{"compound": "chalcopyrite zinc silicon diphosphide", "space_group": "I-42d, No. 122", "method": "HSE06+D3", "computed minimum direct band gap [eV]": 1.92, "mass density [g/cm^3]": 3.50, "E_compound − E_competing phases [meV atom⁻¹]": -146, "lab value": "smallest direct gap = 2.96 eV (298 K), density = 3.35 g/cm³ (chalcopyrite, pycnometric)"}
{"compound": "orthorhombic strontium gallium sulfide", "space_group": "Cccm, No. 66", "method": "hybrid DFT (HSE06)", "computed minimum direct band gap [eV]": 3.94}
{"compound": "Tl(BF4)F2", "space_group": "Pnma", "method": "hybrid DFT (HSE06)", "computed minimum direct band gap [eV]": 4.87}
{"compound": "rhombohedral Ga2SeS", "space_group": "R3m, No. 160", "method": "rev-vdW-DF2", "computed minimum direct band gap [eV]": 1.01}
{"compound": "calcium ferrite-type HfScNaO4", "method": "DFT (r2SCAN)", "computed minimum direct band gap [eV]": 4.66}
{"compound": "NbS2Cl2", "space_group": "C2/m", "method": "hybrid DFT (HSE06)", "computed minimum direct band gap [eV]": 2.40}
{"compound": "tetragonal NaLi4H5 (sodium lithium hydride)", "space_group": "I4/m, No. 87", "method": "hybrid DFT (HSE06)", "computed minimum direct band gap [eV]": 4.41}
{"compound": "monoclinic TaOBr2", "space_group": "C2/m, No. 12", "method": "HSE06+D3", "computed minimum direct band gap [eV]": 1.99, "mass density [g/cm^3]": 6.78, "E_compound − E_competing phases [meV atom⁻¹]": -21}
{"compound": "rhombohedral LaAlH6 (lanthanum aluminum hydride)", "space_group": "R-3m, No. 166", "method": "hybrid DFT (HSE06)", "computed minimum direct band gap [eV]": 4.04}
{"compound": "soda niter (NaNO3)", "method": "hybrid DFT (HSE06)", "computed minimum direct band gap [eV]": 5.46}
{"compound": "rhombohedral ScB6S4", "space_group": "R-3, No. 148", "method": "hybrid DFT (HSE06)", "computed minimum direct band gap [eV]": 1.44}
{"compound": "PbFCl-type strontium fluoride iodide", "method": "hybrid DFT (HSE06)", "computed minimum direct band gap [eV]": 5.49}